At the DD-PBE0 on HSE06 geometries level, the Mg<sub>Zr</sub>–Ta<sub>Zr</sub> center in monoclinic ZrO<sub>2</sub> (charge -2, spin 1/2, about C1 symmetry, nucleus: Ta with 7 O at 2.00 to 2.25 Å, part of the defect and with the most spin) (remark: transition-metal guests' couplings missed their lab check; the orbital term is left out, and may be large; the isotropic part lacks core polarization) shows a ¹⁸¹Ta anisotropic hyperfine parameter b (A∥ = a + 2b) of -62.6 MHz.

According to r²SCAN+rVV10, polar orthorhombic (Pca21) HfO2 with In on 6.25% of the cation sites and compensating vacancies on 1.56% of the O sites ((001) film at -2% biaxial strain, one quasi-random Hf30In2O63 cell, uniform polarization reversal with oxygen crossing the cation planes, through Pbcm) has an average relative displacement of anions and cations on polarization reversal of 0.700 Å and a path-averaged Z* per anion of -1.99 e.

At the r²SCAN on HSE06 geometries level, Mo<sub>Ti</sub> in rutile TiO<sub>2</sub> (charge -1, spin 3/2, about D2h symmetry, nucleus: Ti with 6 O at 1.90 to 2.01 Å, 2.95 Å from the atom with the most spin, mean of 2 alike) shows a spin-up minus spin-down electron count in the atom's Voronoi cell of 0.064 electrons.

According to PBEsol, ZrO<sub>2</sub> with the monoclinic P21/c structure and dual cation substitution by Ba (3.12%) and W (3.12%) (stress-free, Zr<sub>30</sub>BaWO<sub>64</sub> SQS supercell, one configuration) (remark: not checked against measurements) has an energy above the polar orthorhombic phase (Pca2_1) of -40.1 meV per formula unit.

At the r²SCAN on HSE06 geometries level, the Si<sub>Hf</sub>–Si<sub>Hf</sub> center in monoclinic HfO<sub>2</sub> (charge -1, spin 1/2, about C1 symmetry, nucleus: Si with 3 O at 1.67 to 1.70 Å, part of the defect and with the most spin) (remark: this charge is never the stable one) shows a spin-up minus spin-down electron count in the atom's Voronoi cell of 0.610 electrons.

According to PBEsol on HSE06 geometries, Ga on Al's site next to interstitial H in α-Al2O3 (R-3c) (charge 0, spin 1/2, about C3 symmetry, nucleus: Al with 6 O at 1.85 to 1.98 Å, 3.67 Å from the atom with the most spin, mean of 3 alike, the higher in isotropic coupling's size of 2 such) (remark: this charge is never the stable one; the isotropic part lacks core polarization) has a ²⁷Al Fermi contact coupling A<sub>iso</sub> of 7.38 MHz and a ²⁷Al dipolar hyperfine coupling b (A<sub>∥</sub> = a<sub>iso</sub> + 2b) of 0.71 MHz.

According to CCSD(T)//ωB97X-D3(BJ), the dissociative attachment process e + WOCl<sub>4</sub>(AsH<sub>3</sub>) → Cl⁻ + WOCl<sub>3</sub>(AsH<sub>3</sub>) in the gas phase (remark: not checked against measurements; some of this molecule's thresholds have a large triples correction) has a thermochemical reaction threshold ΔE(0 K) of -1.03 eV.

At the r2SCAN level, an O atom (bonded to 2 Ga and 1 Zn; 2.55 Å from the defect) (the higher in shift of 2 such) at interstitial H (charge -1; as H on metal; nearest metals Ga at 1.8 Å, In at 2.1 Å, Ga at 2.5 Å, Zn at 2.6 Å and Ga at 2.6 Å) in amorphous In-Ga-Zn oxide (In:Ga:Zn = 1:3:2) (remark: not checked against measurements; a learned potential made the glass; usually not the lowest form at this charge; without the cell's charged background, about 0.2 eV higher per unit of positive charge; with the core hole its sign may differ) shows an initial-state contribution to the O 1s binding energy shift from the average over O atoms in the defect-free film of -0.11 eV and an initial-state ΔBE(O 1s) vs. the same atom without the defect of -0.18 eV.

According to PBEsol, wurtzite AlN with 16.7% Ca and 16.7% Hf on the cation sublattice ((0001)-oriented film at +3% biaxial strain, single Al<sub>32</sub>Ca<sub>8</sub>Hf<sub>8</sub>N<sub>48</sub> special quasirandom structure, lowest unconstrained polarization-switching path found for 48 formula units) (remark: not checked against measurements) has a transition-state energy for polarization switching, relative to the initial polar state of 32.8 meV per formula unit.

According to r²SCAN+rVV10, a freestanding (011)-oriented monoclinic Hf<sub>0.5</sub>Zr<sub>0.5</sub>O<sub>2</sub> (P21/c) thin film with a thickness of 8 cation layers (alternating Hf and Zr planes, 1 NH<sub>3</sub> adsorbed per 38 Å² cell on each surface) (remark: the same calculation in HSE06 missed its lab check; sensitive to the arrangement of H; the k-mesh can miss a band edge) has an ionization energy from the bulk VBM at the surface with the higher vacuum level of 6.15 eV and an ionisation energy from the bulk band edge (face with the lower vacuum level) of 6.12 eV.

According to RPBE on r²SCAN geometries, Na impurity in ZrC (Fm-3m, #225) (element-rich limits at μ<sub>i</sub> = μ<sub>i</sub>(pure element) or where a vacancy formation energy reaches zero, other compounds neglected) (remark: not checked against measurements) has an equilibrium interstitial diffusion activation energy Q in the Zr-rich limit, measured from its lowest-energy site of 3.11 eV and an equilibrium interstitial diffusion activation energy Q in the C-rich limit, measured from its lowest-energy site of 3.99 eV.

According to LAK on r²SCAN geometries, an H atom (neighbours Zn at 1.57 Å (which has 3 O), In at 2.16 Å (5 O); nearest O at 2.81 and 2.98 Å) at an O vacancy holding one H (charge 0; as H on metal; the missing O was bonded to 3 In and 1 Zn; nearest metals In at 1.9 Å, In at 2.4 Å, Zn at 2.5 Å, In at 2.6 Å and Zn at 3.6 Å) in amorphous In-Ga-Zn oxide (In:Ga:Zn = 4:2:3) (remark: not checked against measurements; a learned potential made the glass; it may ionize in a larger cell; this form is never the stable one in HSE06) has an isotropic hyperfine constant A<sub>iso</sub> of ¹H of 99 MHz, a ¹H HFCC (smallest-magnitude principal component) of 95.0 MHz, a ¹H HFCC (intermediate-magnitude principal component) of 96.0 MHz and a ¹H A-tensor principal value (largest by absolute value) of 107 MHz.